Simulation summary

the breakup of the free negative ion CrO2Br⁻ into CrO2 and Br⁻ fragments was studied in ωB97M-V//ωB97X-D3(BJ) (remark: not checked against measurements), where its dissociation energy at 0 K equals 3.23 eV.
Within ωB97M-V//ωB97X-D3(BJ), the breakup of the free negative ion SiBrI2⁻ into SiBrI and I⁻ fragments (remark: not checked against measurements) is found to have a dissociation energy at 0 K of 1.70 eV.
the reaction InHI⁺(g) → InH(g) + I⁺(g) was studied in ωB97M-V//ωB97X-D3(BJ) (remark: not checked against measurements), where its dissociation energy at 0 K equals 4.82 eV.
the gas-phase dissociation SnH3(NMe2)⁺ → SnH3 + NMe2⁺ was studied in ωB97M-V//ωB97X-D3(BJ) (remark: not checked against measurements; a ground state's spin is unsure; the ion is taken intact, though it has a lower isomer), where its dissociation energy at 0 K equals 3.88 eV.
the gas-phase dissociation InCl(NH3)⁻ (in loosely held pieces) → In(NH3) + Cl⁻ was studied in ωB97M-V//ωB97X-D3(BJ) (remark: not checked against measurements), where its dissociation energy at 0 K equals 1.18 eV.
the breakup of the free negative ion RuCl2Br⁻ into RuCl2 and Br⁻ fragments was studied in ωB97M-V//ωB97X-D3(BJ) (remark: not checked against measurements), where its dissociation energy at 0 K equals 2.36 eV.
the gas-phase dissociation Rh(MeCp)(CO)⁺ → Rh(MeCp) + CO⁺ was studied in ωB97M-V//ωB97X-D3(BJ) (remark: not checked against measurements), where its dissociation energy at 0 K equals 9.41 eV.
Within ωB97M-V//ωB97X-D3(BJ), the gas-phase dissociation SnMe(NMe2)⁺ → Sn(NMe2)⁺ + CH3 (remark: not checked against measurements) is found to have a dissociation energy at 0 K of 1.29 eV.
Within ωB97M-V//ωB97X-D3(BJ), the gas-phase dissociation PbCl⁺ → Pb + Cl⁺ (remark: not checked against measurements; an atom's spin-orbit lowering may be too small) is found to have a dissociation energy at 0 K of 8.85 eV.
the gas-phase dissociation SiHCl3⁺ → SiHCl2 + Cl⁺ was studied in ωB97M-V//ωB97X-D3(BJ) (remark: not checked against measurements), where its dissociation energy at 0 K equals 6.47 eV.
Within ωB97M-V//ωB97X-D3(BJ), the gas-phase dissociation SiCpMe⁺ → SiCp + CH3⁺ (remark: not checked against measurements) is found to have a dissociation energy at 0 K of 5.63 eV.
the gas-phase dissociation AlMe(O2CH)⁻ (rearranged) → AlMe + O2CH⁻ was studied in ωB97M-V//ωB97X-D3(BJ) (remark: not checked against measurements), where its dissociation energy at 0 K equals 1.81 eV.
the gas-phase dissociation InH3(NH3)⁺ (in loosely held pieces) → InH2(NH3) + H⁺ was studied in ωB97M-V//ωB97X-D3(BJ) (remark: not checked against measurements), where its dissociation energy at 0 K equals 8.66 eV.
Within ωB97M-V//ωB97X-D3(BJ), the gas-phase dissociation Te(SiMe3)Cl⁺ → Te(SiMe3) + Cl⁺ (remark: not checked against measurements) is found to have a dissociation energy at 0 K of 7.68 eV.
the breakup of the free negative ion LaCl2I⁻ into LaCl2 and I⁻ fragments was studied in ωB97M-V//ωB97X-D3(BJ) (remark: not checked against measurements), where its dissociation energy at 0 K equals 2.50 eV.
the gas-phase dissociation MnI(CO)4⁺ → MnI(CO)3⁺ + CO was studied in ωB97M-V//ωB97X-D3(BJ) (remark: not checked against measurements; far from the other functionals; a ground state's spin is unsure), where its dissociation energy at 0 K equals 0.38 eV.
Within ωB97M-V//ωB97X-D3(BJ), the gas-phase dissociation S(OH)(OiPr)⁻ (rearranged) → S(OH) + OiPr⁻ (remark: not checked against measurements) is found to have a dissociation energy at 0 K of 2.27 eV.
the gas-phase dissociation ZrF4(thf)⁺ (in loosely held pieces) → ZrF3(thf) + F⁺ (thf: tetrahydrofuran) was studied in ωB97M-V//ωB97X-D3(BJ) (remark: not checked against measurements), where its dissociation energy at 0 K equals 14.25 eV.
Within ωB97M-V//ωB97X-D3(BJ), the gas-phase dissociation GeCl4(PMe3)⁺ (in loosely held pieces) → GeCl4 + PMe3⁺ (remark: not checked against measurements) is found to have a dissociation energy at 0 K of 0.72 eV.
gas-phase fragmentation of the WSF⁻ anion to WF⁻ and atomic sulfur was studied in ωB97M-V//ωB97X-D3(BJ) (remark: not checked against measurements; a ground state's spin is unsure), where its dissociation energy at 0 K equals 6.38 eV.
the gas-phase dissociation CO(OH)2⁺ → HOCO2 + H⁺ (parent molecule: carbonic acid) was studied in ωB97M-V//ωB97X-D3(BJ) (remark: not checked against measurements), where its dissociation energy at 0 K equals 7.07 eV.
Within ωB97M-V//ωB97X-D3(BJ), the breakup of the free negative ion SiHClI2⁻ into SiHClI and I⁻ fragments (remark: not checked against measurements) is found to have a dissociation energy at 0 K of 1.39 eV.
the gas-phase dissociation Ru(Me-amd)(CO)2⁺ → Ru(Me-amd)(CO)⁺ + CO (Me-amd: N,N'-dimethylacetamidinato) was studied in ωB97M-V//ωB97X-D3(BJ) (remark: not checked against measurements; far from the other functionals; a ground state's spin is unsure), where its dissociation energy at 0 K equals 1.54 eV.
gas-phase decomposition of the (CF3CO)2O⁻ anion to CF3CO⁻ and neutral CF3CO2 (parent molecule: trifluoroacetic anhydride) was studied in ωB97M-V//ωB97X-D3(BJ) (remark: not checked against measurements), where its dissociation energy at 0 K equals 3.55 eV.
Within ωB97M-V//ωB97X-D3(BJ), the gas-phase dissociation CrMe2⁺ (rearranged) → CrMe + CH3⁺ (remark: not checked against measurements) is found to have a dissociation energy at 0 K of 5.53 eV.
the gas-phase dissociation TiCl2(NEt2)⁺ (rearranged) → TiCl(NEt2)⁺ + Cl was studied in ωB97M-V//ωB97X-D3(BJ) (remark: not checked against measurements), where its dissociation energy at 0 K equals 3.64 eV.
the gas-phase dissociation MoOCl(OEt)⁺ → MoO(OEt)⁺ + Cl was studied in ωB97M-V//ωB97X-D3(BJ) (remark: not checked against measurements), where its dissociation energy at 0 K equals 3.69 eV.
the gas-phase dissociation Ni(CO)3(NCMe)⁺ → Ni(CO)3⁺ + MeCN (NCMe: acetonitrile) was studied in ωB97M-V//ωB97X-D3(BJ) (remark: not checked against measurements; far from the other functionals; the double hybrid and the other functionals disagree), where its dissociation energy at 0 K equals 1.61 eV.
Within ωB97M-V//ωB97X-D3(BJ), the dissociation of Mo(OH)3⁺ into Mo(OH)2 and OH⁺ in the gas phase (remark: not checked against measurements; a ground state's spin is unsure) is found to have a dissociation energy at 0 K of 9.91 eV.
Within ωB97M-V//ωB97X-D3(BJ), the Cu(PH3)⁺ + Cl dissociation pathway of isolated CuCl(PH3)⁺ (remark: not checked against measurements; the double hybrid and the other functionals disagree) is found to have a dissociation energy at 0 K of 1.49 eV.
the gas-phase dissociation MePO3H2⁺ → CH3P(O)OH + OH⁺ (parent molecule: methylphosphonic acid) was studied in ωB97M-V//ωB97X-D3(BJ) (remark: not checked against measurements), where its dissociation energy at 0 K equals 7.98 eV.
the gas-phase dissociation W(tBu)F5⁺ (in loosely held pieces) → W(tBu)F4⁺ + F was studied in ωB97M-V//ωB97X-D3(BJ) (remark: not checked against measurements), where its dissociation energy at 0 K equals 4.17 eV.